When unstrained SiC (6H, P63mc) is measured, the hole mass is 1 m_e. According to PBEsol+D3(BJ), 6H-SiC [P6₃mc, hexagonal] (+0.5% biaxial strain in the (0001) plane) has a directionally averaged hole effective mass (harmonic mean) of 0.611 m0. According to LDA, CdZnS2 [P-4m2] (-1% uniaxial strain along [110]) has a directionally averaged hole effective mass (harmonic mean) of 0.301 m0, a strain energy per atom of 0.303 meV per atom and a uniaxial stress σ (positive in tension) of -0.404 GPa. At the LDA level, Sc₂In₂YAlN₆ [Cm, monoclinic] (remark: doubtful) shows a directionally averaged hole effective mass (harmonic mean) of 2.691 m0. According to LAK, LuAlO₃ [R3c, rhombohedral] (+1.6% biaxial strain in the (0001) plane) has a directionally averaged hole effective mass (harmonic mean) of 0.918 m0 and a mean biaxial stress (tension positive) of 7.892 GPa. At the PBEsol level, Li2TaNbO6 [R-3] (at 2 GPa) (remark: doubtful) shows a directionally averaged hole effective mass (harmonic mean) of 1.666 m0. At the PBEsol level, CsRbPbCl6 [F-43m] (remark: doubtful) shows a directionally averaged hole effective mass (harmonic mean) of 1.486 m0. According to PBEsol, perovskite KTaO₃ (-4.5% uniaxial strain along [111], other dimensions held) (remark: doubtful) has a directionally averaged hole effective mass (harmonic mean) of 1.465 m0. At the PBE level, β-TaNO (-4.5% biaxial strain in the (001) plane) shows a directionally averaged hole effective mass (harmonic mean) of 1.374 m0, a strain energy per atom of 79.40 meV per atom and a mean biaxial stress (tension positive) of -26.84 GPa. At the PBE level, Cd₂Zn₄S₃Te₃ [Cm, monoclinic] (remark: doubtful) shows a directionally averaged hole effective mass (harmonic mean) of 0.202 m0. At the PBE level, InGaAl₂O₆ [R3, rhombohedral] shows a directionally averaged hole effective mass (harmonic mean) of 1.840 m0. At the PBE level, In₂GeSnO₇ [Cm, monoclinic] (remark: doubtful) shows a directionally averaged hole effective mass (harmonic mean) of 2.200 m0. At the PBE level, HfZr₂TiO₈ [P4̄m2, tetragonal] (remark: doubtful) shows a directionally averaged hole effective mass (harmonic mean) of 1.614 m0. According to PBEsol, KZnLuH₆ [P3m1, trigonal] has a directionally averaged hole effective mass (harmonic mean) of 0.371 m0. According to PBEsol, NaSbF₆ [Fm3̄m, cubic] (+1.6% uniaxial strain along [110], other dimensions held) (remark: doubtful) has a directionally averaged hole effective mass (harmonic mean) of 5.520 m0. At the PBEsol level, Li₂ZrMoO₆ [R3, rhombohedral] (remark: doubtful) shows a directionally averaged hole effective mass (harmonic mean) of 2.025 m0. According to LAK, Cd6SSe2Te3 [P3m1] has a directionally averaged hole effective mass (harmonic mean) of 0.289 m0. According to r2SCAN, tetragonal K₂SnCl₆ (-3% uniaxial strain along [001]) (remark: doubtful) has a directionally averaged hole effective mass (harmonic mean) of 1.470 m0. According to r2SCAN, Pb2CuTeO6 [I4/m] (remark: doubtful) has a directionally averaged hole effective mass (harmonic mean) of 1.054 m0. At the PBE level, a sheet of As2Te3 (+4.8% biaxial strain in its plane) shows a directionally averaged hole effective mass (harmonic mean) of 1.276 m0, a strain energy per atom of 22.65 meV per atom and a mean in-plane stress (σ_xx + σ_yy)/2 (negative in compression) of 1.727 N/m. At the rSCAN level, Cs₃YBr₆ [Fm3̄m, cubic] (at 3 GPa) (remark: doubtful) shows a directionally averaged hole effective mass (harmonic mean) of 2.179 m0. According to LAK, Lu₂GaAlO₆ [C2/m, monoclinic] has a directionally averaged hole effective mass (harmonic mean) of 2.173 m0. According to optB88-vdW, HfZr₂SiO₈ [I4̄2m, tetragonal] (on the lattice of HfZr2TiO8) has a directionally averaged hole effective mass (harmonic mean) of 2.056 m0. At the PBEsol level, Al₄As₃P [P4̄3m, cubic] shows a directionally averaged hole effective mass (harmonic mean) of 0.254 m0, a polycrystalline shear modulus in the Voigt-Reuss-Hill approximation of 41.13 GPa, a VRH Young's modulus of 104.5 GPa, an elastic stiffness constant C11 of 113.0 GPa and an elastic stiffness constant C12 of 57.20 GPa. At the PBE level, a sheet of InSe (+1% uniaxial strain along a shortest lattice vector) shows a directionally averaged hole effective mass (harmonic mean) of 0.675 m0, a strain energy per atom of 0.499 meV per atom and a uniaxial stress as force per unit width (positive for tension) of 0.272 N/m. According to PBEsol, Cd7S5Se2 [R3m] has a directionally averaged hole effective mass (harmonic mean) of 0.280 m0. At the rev-vdW-DF2 level, WMoS₂Se₂ [Pm, monoclinic] (-1.5% biaxial strain in the (001) plane) shows a directionally averaged hole effective mass (harmonic mean) of 0.938 m0, a strain energy per atom of 7.060 meV per atom and a mean biaxial stress (tension positive) of -3.889 GPa. According to PBEsol+U, Li₂TiWO₆ [R3, rhombohedral] has a directionally averaged hole effective mass (harmonic mean) of 1.969 m0. At the PBE level, TiS₂ [Pca2₁, orthorhombic] shows a directionally averaged hole effective mass (harmonic mean) of 0.443 m0. According to PBE, Ge₃Sn₃N₈ [Pm, monoclinic] (-2% uniaxial strain along [001]) (remark: doubtful) has a directionally averaged hole effective mass (harmonic mean) of 1.385 m0. According to r2SCAN, Ge₂Sb₂SeTe₄ [Cm, monoclinic] (remark: doubtful: the gap is so narrow that the bands may be inverted) has a directionally averaged hole effective mass (harmonic mean) of 0.131 m0. According to LDA, Mg₂CdO₃ [C2/m, monoclinic] (-1.5% biaxial strain in the (100) plane) has a directionally averaged hole effective mass (harmonic mean) of 1.326 m0, a strain energy per atom of 5.091 meV per atom and a mean biaxial stress (tension positive) of -5.376 GPa. According to PBEsol, InBN₂ [R3m, rhombohedral] has a directionally averaged hole effective mass (harmonic mean) of 0.341 m0.